crystal & space group & method & V/N [Å3/atom] \\
\hline
LiAg2AuSi2P4 & C2 & r2SCAN meta-GGA & 18.2 \\